DFT results

| Crystal | Symmetry | System | Theory | Result |
|---|---|---|---|---|
| Mg5Te4S | P3m1 | - | r2SCAN+rVV10 shifted to the HSE06 gap | refractive index at 589 nm (across c) 2.34; refractive index at 589 nm (along c) 2.38 |
| ZnPt$_2$O$_6$ | P$\bar{3}$1m | - | r2SCAN meta-GGA | interband ε2 (3 eV) 4.2; interband ε2 (5 eV) 8.9 |
| Ru(NH3)4(HSO3)2 | P21/c | - | HSE06 hybrid DFT | calculated least direct gap 4.53 eV; calculated band gap with spin-orbit coupling 4.49 eV |
| Sc$_8$As$_3$Se$_4$S | R$\bar{3}$m | - | r2SCAN meta-GGA | unscreened plasma energy of free electrons 3.92 eV; least unscreened plasma energy over polarisations 3.37 eV; lowest plasmon 1.65 eV; width of clear window above plasmon 0.00 eV; sunlight absorbed by an opaque piece 55 %; daylight through a 10 nm film 62 % |
| Ca$_2$Pd$_5$Sn$_3$ | Cmc2$_1$ | 119Sn Mössbauer resonance | r2SCAN meta-GGA | mean isomer shift against CaSnO3 or SnO2 1.76 mm/s |
| Ba$_2$La$_2$Cu$_2$Fe$_2$O$_{11}$ | P4mm | - | r2SCAN+U | net magnetic moment 0.32 μB per atom |
| Sc$_7$Cu$_2$Se$_2$ | Imm2 | - | r2SCAN meta-GGA | mean Bader basin volume (Sc) 14.3 Å³; mean Bader basin volume (Cu) 31.7 Å³; mean Bader basin volume (Se) 29.6 Å³ |
| Cs$_3$RuO$_3$ | Cmcm | - | HSE06 hybrid DFT | sizes of the largest moments within atomic spheres (Ru) 0.50 μB; sizes of the largest moments within atomic spheres (O) 0.12 μB |
| CaWO$_4$ | Cmc2$_1$ | - | r2SCAN meta-GGA | electron mass (along a) 0.88 m_e; electron mass (along c) 1.4 m_e; electron mass (along b) 4.2 m_e |
| Pd$_8$SnGe$_2$ | C2/m | - | r2SCAN meta-GGA | states at Fermi level with spin-orbit coupling 0.38 per eV per atom |
| TlAgPuS3 | Cmcm | - | r2SCAN meta-GGA | mean Bader charge (Tl) 0.66 e; mean Bader charge (Ag) 0.32 e; mean Bader charge (Pu) 1.93 e; mean Bader charge (S) -0.97 e |
| HfNb$_2$Au | P4mm | - | r2SCAN meta-GGA | electrons per atom (filled shells, Hf 5d) 3.0; band centre from the Fermi level (filled shells, Hf 5d) -2.04 eV; electrons per atom (filled shells, Nb 4d) 4.3; band centre from the Fermi level (filled shells, Nb 4d) -1.68 eV; electrons per atom (filled shells, Au 5d) 9.5; band centre from the Fermi level (filled shells, Au 5d) -5.39 eV |
| Rb$_3$Hg$_2$F$_9$ | P$\bar{3}$m1 | - | r2SCAN meta-GGA | nearest neighbours (Hg–F) 2.11 Å; nearest neighbours (Rb–F) 3.04 Å |
| Ta$_2$NbRh$_9$ | P4/mmm | - | r2SCAN meta-GGA | mean Bader basin volume (Ta) 12.1 Å³; mean Bader basin volume (Nb) 11.9 Å³; mean Bader basin volume (Rh) 15.2 Å³ |
| Y2Pt2Ag | P4/mbm | - | r2SCAN meta-GGA | width of hyperbolic range 0.00 eV; mean interband ε2 from 800 to 2500 nm 41 |
| Fe$_2$Pt$_2$O$_7$ | Fd$\bar{3}$m | - | r2SCAN+U shifted to the HSE06 gap | direct absorption at 589 nm 0.00 per μm; efficiency of an ideal solar cell 0.5 μm thick by direct absorption 2.9 % |